PBEsol+DMFT predicts that FePt6Ni in P4/mmm (+2% biaxial strain in the (001) plane, other dimensions held) has a largest paramagnetic-state d-shell local moment at long times of 2.971 μ_B and a maximum instantaneous local moment of a d shell of 3.108 μ_B.
PBEsol+DMFT gives trigonal Co4NiCu in P3m1 a largest paramagnetic-state d-shell local moment at long times of 0.996 μ_B, a maximum instantaneous local moment of a d shell of 1.652 μ_B and a mass enhancement m*/m of 2.375.
PBEsol+DMFT predicts that Mg2Al2FeS6 in C2/m has a largest paramagnetic-state d-shell local moment at long times of 3.788 μ_B and a maximum instantaneous local moment of a d shell of 3.822 μ_B.
PBEsol+DMFT gives InNiSb in F-43m a largest paramagnetic-state d-shell local moment at long times of 0.046 μ_B, a maximum instantaneous local moment of a d shell of 0.954 μ_B and a mass enhancement m*/m of 1.167.
PBEsol+DMFT gives monoclinic NaNiO2 in P2/c a largest paramagnetic-state d-shell local moment at long times of 0.976 μ_B and a maximum instantaneous local moment of a d shell of 1.322 μ_B.
PBEsol+DMFT gives trigonal FeCoSe in P-3m1 a largest paramagnetic-state d-shell local moment at long times of 2.400 μ_B and a maximum instantaneous local moment of a d shell of 2.664 μ_B.
PBEsol+DMFT predicts that tetragonal VMn2Ge in P4/mmm (+2.4% biaxial strain in the (100) plane, other dimensions held) has a largest paramagnetic-state d-shell local moment at long times of 0.660 μ_B, a maximum instantaneous local moment of a d shell of 2.045 μ_B and a mass enhancement m*/m of 1.809.
PBEsol+DMFT predicts that β-BiFeO3 (at 6 GPa) (remark: not the ground state) has a largest paramagnetic-state d-shell local moment at long times of 4.678 μ_B and a maximum instantaneous local moment of a d shell of 4.707 μ_B.
PBEsol+DMFT gives NiIn2SnO6 in R3 a largest paramagnetic-state d-shell local moment at long times of 1.886 μ_B and a maximum instantaneous local moment of a d shell of 1.917 μ_B.
PBEsol+DMFT gives tetragonal CoNi3 in I4/mmm a largest paramagnetic-state d-shell local moment at long times of 1.266 μ_B, a maximum instantaneous local moment of a d shell of 1.743 μ_B and a mass enhancement m*/m of 2.582.
PBEsol+DMFT predicts that Sr2WTiO6 in C2/m has a largest paramagnetic-state d-shell local moment at long times of 0.096 μ_B, a maximum instantaneous local moment of a d shell of 1.306 μ_B and a mass enhancement m*/m of 1.067.
PBEsol+DMFT gives NbNi7 in Fm-3m (on the lattice of NbRh7) a largest paramagnetic-state d-shell local moment at long times of 0.637 μ_B, a maximum instantaneous local moment of a d shell of 1.805 μ_B and a mass enhancement m*/m of 2.315.
PBEsol+DMFT predicts that hexagonal LaFe2Ga in P63/mmc has a largest paramagnetic-state d-shell local moment at long times of 0.977 μ_B, a maximum instantaneous local moment of a d shell of 1.997 μ_B and a mass enhancement m*/m of 2.409.
PBEsol+DMFT gives rhombohedral TiVN2 in R-3m (-1.2% uniaxial strain along [11-20]) a largest paramagnetic-state d-shell local moment at long times of 0.713 μ_B, a maximum instantaneous local moment of a d shell of 1.917 μ_B and a mass enhancement m*/m of 1.782.
PBEsol+DMFT predicts that orthorhombic HfZr3Mo2Si4 in Amm2 has a largest paramagnetic-state d-shell local moment at long times of 0.094 μ_B, a maximum instantaneous local moment of a d shell of 1.740 μ_B and a mass enhancement m*/m of 1.061.
PBEsol+DMFT predicts that Cu2Sb-type MnAlGe in P4/nmm (-1.5% biaxial strain in the (001) plane) has a largest paramagnetic-state d-shell local moment at long times of 1.809 μ_B and a maximum instantaneous local moment of a d shell of 2.485 μ_B.